{"formula": "WC-type MoP (0001)/rhombohedral LaAlO3 (10-11), lattice match 4", "xc": "r²SCAN+rVV10", "remark": "this method failed a lab check: work of separation", "work of interfacial separation [J/m^2]": 1.42}
{"formula": "cubic TiN (100) on top of rhombohedral Ba2PCl (10-14)", "xc": "r²SCAN+rVV10 with HSE06 band edges", "remark": "this method failed a lab check: a barrier's change between two metals on one substrate", "n-type Schottky barrier [eV]": 0.447, "p-type Schottky barrier [eV]": 1.37}
{"formula": "monoclinic XeF3 (010) grown on tetragonal BaTiO3 (100)", "xc": "r²SCAN+rVV10 with HSE06 band edges", "ΔE_v (XeF3 relative to BaTiO3) [eV]": -1.27, "ΔE_c (XeF3 relative to BaTiO3) [eV]": -0.326}
{"formula": "4H-CdBr2 (0001)/P-AuBr (001)", "xc": "r²SCAN+rVV10", "work of interfacial separation [J/m^2]": 0.164, "shortest film–substrate distance [Å]": 3.53, "interface dipole Δ [eV]": -0.0960}
{"formula": "rock-salt TbTe (100)/hexagonal Ru (0001)", "xc": "r²SCAN+rVV10", "work of interfacial separation [J/m^2]": 2.47, "shortest film–substrate distance [Å]": 2.64, "interfacial contact potential [eV]": -1.85}
{"formula": "Ga/Si (111) Schottky junction", "xc": "r2SCAN meta-GGA", "specific interface energy γ_i [J/m^2]": 0.671}
{"formula": "Pbam Bi2Al4O9(010) on Pm-3m SrTiO3(110)", "xc": "r²SCAN+rVV10 with HSE06 band edges", "ΔE_v (Bi2Al4O9 relative to SrTiO3) [eV]": -0.284, "ΔE_c (Bi2Al4O9 relative to SrTiO3) [eV]": 0.240}
{"formula": "tetragonal YSi2 (001)/hexagonal Sc5Ge3 (10-10)", "xc": "r²SCAN+rVV10", "work of interfacial separation [J/m^2]": 2.62, "shortest film–substrate distance [Å]": 2.36, "interfacial contact potential [eV]": 1.32}
{"formula": "monoclinic ZrO2 (111)/α-Ge3N4 (10-10)", "xc": "r²SCAN+rVV10", "work of interfacial separation [J/m^2]": 1.55, "shortest film–substrate distance [Å]": 1.75, "interface dipole Δ [eV]": -0.583}
{"formula": "Ir2Si/Si (001) Schottky junction", "xc": "r2SCAN meta-GGA", "specific interface energy γ_i [J/m^2]": 0.0640}
{"formula": "fcc Au (100) on top of orthorhombic Sr3P4 (010)", "xc": "r²SCAN+rVV10 with HSE06 band edges", "remark": "this method failed a lab check: a barrier's change between two metals on one substrate", "n-type Schottky barrier [eV]": 0.836, "p-type Schottky barrier [eV]": 0.664}
{"formula": "I41/amd Sn(100) on I4/mmm Sr4As2O(110)", "xc": "r²SCAN+rVV10", "shortest film–substrate distance [Å]": 2.70, "interface dipole Δ [eV]": 2.62}